| Formula | Space group | Functional | Remark | Net magnetic moment [μB/atom] |
|---|---|---|---|---|
| triclinic Fe22O40Zn7 | No. 1 | r2SCAN+U | - | 1.16 |
| Ag2HfGeO5 | Pnma | r2SCAN+rVV10 | - | 0.00 |
| tetragonal Fe2GeO5 | No. 135 | hybrid DFT (HSE06) | - | 0.00 |
| hexagonal BeFe8Mg3O16 | No. 186 | DFT (r2SCAN) | - | 0.71 |
| monoclinic Ba3MoS6 | No. 14 | DFT (r2SCAN) | - | 0.00 |
| CaMgO2 | Cmc21 | DFT (r2SCAN) | - | 0.00 |
| Sb2SiS6 | P2/c | r2SCAN+rVV10 | - | 0.00 |
| triclinic Ba2Cl3F13 | No. 1 | DFT (r2SCAN) | - | 0.00 |
| monoclinic GeMnTi6 | No. 11 | DFT (r2SCAN) | the magnetic order is undecided | 0.21 |
| orthorhombic MoN5W2 | No. 63 | DFT (r2SCAN) | - | 0.00 |
| Ba3CeNi2O9 | P63/mmc | hybrid DFT (HSE06) | - | 0.00 |
| trigonal Fe6Ga2Ir3O18Sc | No. 162 | DFT (r2SCAN) | - | 0.00 |